compound & symmetry & functional & remark & maximum local spin moment [Bohr magnetons] \\
\hline
NaTi$_2$Cl$_6$ & P-31m, trigonal & r2SCAN meta-GGA & - & 1.258 \\
Ba$_2$IrCuO$_6$ & I4/m, tetragonal & HSE06 hybrid DFT & not the ground state & 1.416 \\